Simulation summary

sphalerite ZnTe, point defect Ru_i
functional: DD-RSH-CAM
shortest Ru–Zn bond length, q = +2: 2.82 angstrom
shortest Ru–Zn bond length, q = +1: 2.76 angstrom
shortest Ru–Zn bond length, q = 0: 2.66 angstrom
shortest Ru–Zn bond length, q = -2: 2.45 angstrom

zinc-blende ZnSe, point defect Ru_i
functional: HSE06
shortest Ru–Zn bond length, q = +2: 2.69 angstrom
shortest Ru–Zn bond length, q = +1: 2.62 angstrom
shortest Ru–Zn bond length, q = 0: 2.56 angstrom